- Tl2SeO4 [P2_12_12_1, No. 19]: DFT (r2SCAN) average QTAIM atomic volume of Tl 29.5 Å^3, average QTAIM atomic volume of Se 8.3 Å^3, average QTAIM atomic volume of O 16.4 Å^3
- ZnAu5Sb [P4/mmm, No. 123]: DFT (r2SCAN) average QTAIM atomic volume of Au 20.1 Å^3, average QTAIM atomic volume of Zn 11.5 Å^3, average QTAIM atomic volume of Sb 23.0 Å^3
- CdHPO3 [R-3, No. 148]: DFT (r2SCAN) average QTAIM atomic volume of Cd 14.7 Å^3, average QTAIM atomic volume of H 9.5 Å^3, average QTAIM atomic volume of P 3.7 Å^3, average QTAIM atomic volume of O 15.4 Å^3
- beta-Zr2O9P2: DFT (r2SCAN) average QTAIM atomic volume of Zr 9.9 Å^3, average QTAIM atomic volume of P 2.8 Å^3, average QTAIM atomic volume of O 15.8 Å^3
- C14H14O3P2S [P-1, No. 2]: r2SCAN+rVV10 average QTAIM atomic volume of C 11.8 Å^3, average QTAIM atomic volume of H 6.3 Å^3, average QTAIM atomic volume of P 4.4 Å^3, average QTAIM atomic volume of O 17.7 Å^3, average QTAIM atomic volume of S 25.4 Å^3
- Cs3ClF6 [Immm]: DFT (r2SCAN) average QTAIM atomic volume of Cs 35.7 Å^3, average QTAIM atomic volume of Cl 16.6 Å^3, average QTAIM atomic volume of F 16.7 Å^3
- VKP4O12 [C2/m, No. 12]: r2SCAN+U average QTAIM atomic volume of K 20.6 Å^3, average QTAIM atomic volume of V 7.9 Å^3, average QTAIM atomic volume of P 2.9 Å^3, average QTAIM atomic volume of O 16.6 Å^3
- Ru3W [P6_3/mmc, No. 194]: DFT (r2SCAN) average QTAIM atomic volume of W 13.2 Å^3, average QTAIM atomic volume of Ru 14.3 Å^3
- PuUK2N4 [P2/m, No. 10]: DFT (r2SCAN) average QTAIM atomic volume of K 19.7 Å^3, average QTAIM atomic volume of U 16.1 Å^3, average QTAIM atomic volume of Pu 17.7 Å^3, average QTAIM atomic volume of N 16.0 Å^3
- VRh2Ge [Pmmn, No. 59]: DFT (r2SCAN) average QTAIM atomic volume of Rh 16.0 Å^3, average QTAIM atomic volume of V 9.4 Å^3, average QTAIM atomic volume of Ge 13.5 Å^3
- AlNi6Ti [P4/mmm, No. 123]: DFT (r2SCAN) average QTAIM atomic volume of Ti 8.7 Å^3, average QTAIM atomic volume of Ni 12.6 Å^3, average QTAIM atomic volume of Al 5.1 Å^3
- Al3ZnPt4Ca2 [P-4m2, No. 115]: DFT (r2SCAN) average QTAIM atomic volume of Ca 13.3 Å^3, average QTAIM atomic volume of Pt 30.3 Å^3, average QTAIM atomic volume of Zn 14.0 Å^3, average QTAIM atomic volume of Al 7.4 Å^3
- Zn2Ni3Ca2 [C2/m, No. 12]: DFT (r2SCAN) average QTAIM atomic volume of Ca 13.6 Å^3, average QTAIM atomic volume of Ni 18.2 Å^3, average QTAIM atomic volume of Zn 17.8 Å^3
- NiSi2 [Cmce, No. 64]: DFT (r2SCAN) average QTAIM atomic volume of Ni 12.3 Å^3, average QTAIM atomic volume of Si 12.8 Å^3
- GaMnBrCl4 [C2/m, No. 12]: r2SCAN+U+rVV10 average QTAIM atomic volume of Mn 13.4 Å^3, average QTAIM atomic volume of Ga 10.9 Å^3, average QTAIM atomic volume of Br 38.8 Å^3, average QTAIM atomic volume of Cl 31.9 Å^3
- ScSI [Pmmn, No. 59]: r2SCAN+rVV10 average QTAIM atomic volume of Sc 10.4 Å^3, average QTAIM atomic volume of S 29.3 Å^3, average QTAIM atomic volume of I 48.7 Å^3